DFT results

When B_Be in BeNaSb (P63/mmc) (1-in-8 doping, with -1.6% equibiaxial strain parallel to (0001)) is calculated with HSE06, the computed gap between the highest occupied and lowest unoccupied levels is 0.000 eV.
When PbSn4Te5 (I4/mmm) is calculated with PBE, the computed gap between the highest occupied and lowest unoccupied levels is 0.190 eV.
We ran HSE06@PBE on P_O (next to 1 Al and 2 Ga) in AlGaO3 (Cc) (site fraction 1/24) and found that its computed gap between the highest occupied and lowest unoccupied levels is 2.433 eV, its total magnetization of the cell is 1 μ_B and its maximum local spin moment is 0.303 μ_B.
When ε-FeSi is calculated with LDA, the computed gap between the highest occupied and lowest unoccupied levels is 0.104 eV.